At the r2SCAN+U level, Ba3MnSb2O9 (No. 164) shows a centroid of the Ba-projected phonon DOS of 110 cm⁻¹, a centroid of the Mn-projected phonon DOS of 200 cm⁻¹, a centroid of the Sb-projected phonon DOS of 234 cm⁻¹ and a centroid of the O-projected phonon DOS of 372 cm⁻¹.
At the r2SCAN+U level, V2(SO4)3 (C2/c) shows a centroid of the V-projected phonon DOS of 285 cm⁻¹, a centroid of the S-projected phonon DOS of 684 cm⁻¹ and a centroid of the O-projected phonon DOS of 520 cm⁻¹.
At the r²SCAN level, SrLaS2F (No. 129) shows a centroid of the Sr-projected phonon DOS of 124 cm⁻¹, a centroid of the La-projected phonon DOS of 109 cm⁻¹, a centroid of the S-projected phonon DOS of 193 cm⁻¹ and a centroid of the F-projected phonon DOS of 254 cm⁻¹.
According to r²SCAN, elpasolite K2NaCuF6 has a centroid of the K-projected phonon DOS of 116 cm⁻¹, a centroid of the Na-projected phonon DOS of 243 cm⁻¹, a centroid of the Cu-projected phonon DOS of 293 cm⁻¹ and a centroid of the F-projected phonon DOS of 266 cm⁻¹.
According to r²SCAN, SrAl2S4 (Cccm) has a centroid of the Sr-projected phonon DOS of 99 cm⁻¹, a centroid of the Al-projected phonon DOS of 335 cm⁻¹ and a centroid of the S-projected phonon DOS of 248 cm⁻¹.
At the r²SCAN level, hexagonal RbZnF3 (P63/mmc) shows a centroid of the Rb-projected phonon DOS of 93 cm⁻¹, a centroid of the Zn-projected phonon DOS of 193 cm⁻¹ and a centroid of the F-projected phonon DOS of 251 cm⁻¹.
At the r²SCAN level, the silver iridium fluoride Ag6IrF12 (No. 148) shows a mean phonon frequency of 193 cm⁻¹, a Debye temperature from the mean phonon frequency of 370 K, a largest phonon band gap of 84 cm⁻¹, a zero-point energy of 35.9 meV/atom and a specific heat c_v at 298 K of 0.403 kJ/(kg K).
At the r²SCAN level, BaSi(BO3)2 (No. 148) shows a centroid of the Ba-projected phonon DOS of 100 cm⁻¹, a centroid of the Si-projected phonon DOS of 487 cm⁻¹, a centroid of the B-projected phonon DOS of 916 cm⁻¹ and a centroid of the O-projected phonon DOS of 540 cm⁻¹.
At the r²SCAN level, BaB2S4 (P21/c) shows a centroid of the Ba-projected phonon DOS of 80 cm⁻¹, a centroid of the B-projected phonon DOS of 592 cm⁻¹ and a centroid of the S-projected phonon DOS of 280 cm⁻¹.
At the r²SCAN level, Ca2Rh5B4 (Fmmm) shows a centroid of the Ca-projected phonon DOS of 173 cm⁻¹, a centroid of the Rh-projected phonon DOS of 182 cm⁻¹ and a centroid of the B-projected phonon DOS of 478 cm⁻¹.
At the r²SCAN level, the iron aluminum boride Fe3Al2B2 (No. 65) shows a centroid of the Fe-projected phonon DOS of 238 cm⁻¹, a centroid of the Al-projected phonon DOS of 297 cm⁻¹ and a centroid of the B-projected phonon DOS of 616 cm⁻¹.
At the r2SCAN+rVV10 level, the strontium magnesium antimonide SrMg5Sb4 (No. 164) shows a centroid of the Sr-projected phonon DOS of 105 cm⁻¹, a centroid of the Mg-projected phonon DOS of 198 cm⁻¹ and a centroid of the Sb-projected phonon DOS of 104 cm⁻¹.
According to r²SCAN, CuGa3As2Se2 (P-4m2) has a centroid of the Cu-projected phonon DOS of 120 cm⁻¹, a centroid of the Ga-projected phonon DOS of 174 cm⁻¹, a centroid of the As-projected phonon DOS of 189 cm⁻¹ and a centroid of the Se-projected phonon DOS of 161 cm⁻¹.
At the r²SCAN level, the magnesium aluminum silicide MgAl2Si2 (No. 164) shows a mean phonon frequency of 244 cm⁻¹, a Debye temperature from the mean phonon frequency of 469 K, a largest phonon band gap of 15 cm⁻¹, a zero-point energy of 45.4 meV/atom and a specific heat c_v at 298 K of 0.815 kJ/(kg K).
According to r2SCAN+rVV10, scandium oxybromide (No. 59) has a centroid of the Sc-projected phonon DOS of 276 cm⁻¹, a centroid of the O-projected phonon DOS of 441 cm⁻¹ and a centroid of the Br-projected phonon DOS of 111 cm⁻¹.
At the r²SCAN level, LaAsP4 (No. 11) shows a mean phonon frequency of 239 cm⁻¹, a Debye temperature from the mean phonon frequency of 458 K, a largest phonon band gap of 64 cm⁻¹, a zero-point energy of 44.4 meV/atom and a specific heat c_v at 298 K of 0.387 kJ/(kg K).